Calculated properties

Within r2SCAN, GdNi4RhH7 in F-43m is found to have a net spin moment of 0.48 μ_B/atom. Ba3TaN3Cl2 in P63cm was studied in r2SCAN, where its pressure derivative of the band gap equals -13.0 meV/GPa, its calculated volumetric deformation potential of the energy gap equals 0.76 eV, its calculated dE_g^dir/d ln V equals 0.63 eV and its hydrostatic bulk modulus equals 58.3 GPa.